Simulation summary

* WS2 (space group P63/mmc, #194), free-standing 2D crystal, 3 layers thick: MACE-MPA-0+D3(BJ) (machine-learned potential) cleavage energy 0.5 J m-2